Within rev-vdW-DF2, an ordered monolayer of the thiol C7H8S (R-SH → RS* + ½ H2, R = benzyl) on adsorbate-free Mo(110) surface (4.77 molecules per square nanometre, with 2 in the computational cell) (remark: this kind of calculation missed its lab check) is found to have a monolayer thickness (from the uncoated surface's top atom to the molecules', not counting H) of 6.9 Å.